Calculated properties

## L21 GaNi2Hf (110) surface, slab thickness = 8.5 Å
rMGGAC results
vacuum work function: 4.1 eV

## MgRhCo2C (space group Pmmm), Li substituting for Mg, 1 in 6
r2SCAN results
unit-cell parameter a: 3.789 Å
lattice constant b: 3.791 Å
c-axis length: 4.014 Å
average distance from the impurity site to the 12 nearest atoms: 2.728 Å
relative change in volume per atom: -0.944 %